Computed values

amorphous SiO2 surface bearing 4.1 OH groups per nm², reaction O-[C3H9Si]* + ZnEt2 → O-ZnEt* + [C3H9Si]Et (ZnEt2 = diethylzinc) at a full inhibitor layer of (dimethylamino)trimethylsilane (bound by SiMe3(NMe2) + H* → SiC3H9* + C2H7N; 2.8 per nm²), slab cell with a surface area of 1.45 nm²; r2SCAN+rVV10 (remark: one patch of a glass that a learned potential made; the slab has a lower form); length of the reacting Si–C bond in the transition-state structure: 2.19 Å; length of the reacting Zn–O bond in the transition-state structure: 2.00 Å; length of the reacting Si–O bond in the transition-state structure: 2.00 Å; length of the reacting Zn–C bond in the transition-state structure: 2.16 Å
amorphous Al2O3 with 7.2 OH per nm², reaction O-[C3H9Si]* + AlMe2(OiPr) → O-AlMe(OiPr)* + [C3H9Si]Me (AlMe2(OiPr) = isopropoxodimethylaluminium) at a full inhibitor layer of (dimethylamino)trimethylsilane (bound by SiMe3(NMe2) + H* → SiC3H9* + C2H7N; 2.7 per nm²), less one molecule per cell,, 1.11 nm² cell; r2SCAN+rVV10 (remark: one patch of a glass that a learned potential made; the slab has a lower form); length of the reacting Si–C bond in the transition-state structure: 2.23 Å; length of the reacting Al–O bond in the transition-state structure: 1.74 Å; length of the reacting Si–O bond in the transition-state structure: 1.92 Å; length of the reacting Al–C bond in the transition-state structure: 2.10 Å